Simulation summary

formula  case  method  remark  result
(CH₃)₃CNH/TiN(100) with mixed N/Ti termination  -  rev-vdW-DF2  this method missed its lab check  reaction energy to form it from the gases CH₄, NH₃ and H₂ 2.02 eV
Ir(CH₂CHCH₂)₂/IrAl(110) with mixed Al/Ir termination  -  r2SCAN+rVV10//rev-vdW-DF2  the same calculation in rev-vdW-DF2 missed its lab check; a bond is so stretched that an adsorbate may be little more than its pieces; some starts fell apart, so it may be short-lived  energy of formation from Ir(s), CH₄(g) and H₂(g) 5.66 eV
CH2C(CH)N adsorbed on Ni/Si-terminated NiSi(010) (axes b < a < c)  -  rev-vdW-DF2  this method missed its lab check  reaction energy to form it from the gases CH₄, NH₃ and H₂ 3.20 eV
Al-terminated Al₃Ta(110) with an adsorbed H atom  -  optB88-vdW//rev-vdW-DF2  the same calculation in rev-vdW-DF2 missed its lab check  formation energy E_f with respect to gaseous H₂ 0.05 eV
chlorine incorporated in place of oxygen in an amorphous In-Ga-O network (In-to-Ga ratio of 3 to 1)  mean across sites, EF at CBM, reservoirs ½Cl₂ and ½O₂  HISS  a learned potential made the glass; not checked against measurements; the sites that gave a value needn't be typical; some sites trap no further electrons; some of its traps are shallow in r2SCAN, and may ionise in a larger cell  energy of formation for charge state -1 3.65 eV
cyclo-C(CH₂CH₃)(O)CHCHCHCH adsorbed on Ir(211)  -  optB88-vdW//rev-vdW-DF2  the same calculation in rev-vdW-DF2 missed its lab check  reaction energy to form it from the gases CH₄, H₂O and H₂ 4.83 eV
Ti(C₂H₅)Cl₃* on Al-terminated Al₃Ti(110)  -  rev-vdW-DF2  this method missed its lab check  formation energy w.r.t. Ti(s) + CH₄(g) + HCl(g) + H₂(g) -4.48 eV
Al_ad on fcc Al(100)  larger supercell (175 sites), unreconstructed surface  RPBE  not checked against measurements  formation energy E_f, bulk reference 0.47 eV
Mo(CH₃) on the (110) surface of molybdenum  -  RPBE//rev-vdW-DF2  the same calculation in rev-vdW-DF2 missed its lab check  energy of formation from Mo(s), CH₄(g) and H₂(g) 1.67 eV
Cl_i in a melt-quenched a-InGaZnO₄ model, dT/dt = -270 K/ps during the quench  at a site where it rests at charge -1 as a chloride ion, with Cl bonded to Zn at 2.39 Å, In at 2.53 Å, Ga at 2.57 Å, Fermi level at the conduction band minimum, against ½Cl2  HSE06 (relaxed in HSE06)  a learned potential made the glass; not checked against measurements; one site in one model; includes a lasting rearrangement of the glass  energy of formation for charge state -1 -1.13 eV
peroxo defect of charge +2 arising from hole self-trapping in noncrystalline Ga-Zn oxide (Ga:Zn molar ratio 2:1)  location: within a few Å of O (VBM site), original bonds: Zn 1.86 Å, Zn 1.87 Å, Zn 1.90 Å, Fermi level: CBM, reference: defect-free film  DD-PBE0  a learned potential made the glass; not checked against measurements, and a related check on crystals missed; one site in one model  energy of formation for charge state +2 5.95 eV
interstitial N₂ in amorphous InGaZnO_x (In:Ga:Zn = 2:2:1)  site next to a void, relaxing at q = 0 to an N₂ molecule with no N–metal bonds, Fermi level at the CBM, referenced to gas-phase N₂  HSE06 (relaxed in HSE06)  a learned potential made the glass; not checked against measurements; without dispersion; one site in one model  energy of formation for charge state 0 1.41 eV
V_N near the Si₃N₄/Al₀.₂₅Ga₀.₇₅N interface on the polar faces of Al₀.₂₅Ga₀.₇₅N  3.3 Å into the Al0.25Ga0.75N from interface 2, the N face, (000-1), of Al0.25Ga0.75N against Si3N4, at a site bonded to 1 Al + 3 Ga, Fermi level at the VBM of Al0.25Ga0.75N, against N2 molecules  HISS  one site in one model; not checked against measurements  formation energy for a defect charge of +2 -0.31 eV; formation energy for a defect charge of +1 0.93 eV; formation energy for a defect charge of 0 4.71 eV; formation energy for a defect charge of -1 7.53 eV
RuO(dmpd) adsorbed on Ru(10-15)  dmpd: 2,4-dimethylpentadienyl  rev-vdW-DF2  this method missed its lab check  formation energy w.r.t. Ru(s) + CH₄(g) + H₂O(g) + H₂(g) 3.66 eV
a-In-Ga-Zn-O (In:Ga:Zn = 1:3:6) containing an F_i defect  fluoride site at q = -1, bond lengths F–Ga 1.95 Å, F–Zn 2.21 and 2.33 Å, Fermi level at the CBM, relative to ½F₂  r2SCAN  a learned potential made the glass; not checked against measurements; one site in one model  energy of formation for charge state -1 -3.47 eV
CH₂NH₂/CoSi(100) with mixed Co/Si termination  -  optB88-vdW//rev-vdW-DF2  the same calculation in rev-vdW-DF2 missed its lab check  reaction energy to form it from the gases CH₄, NH₃ and H₂ 0.21 eV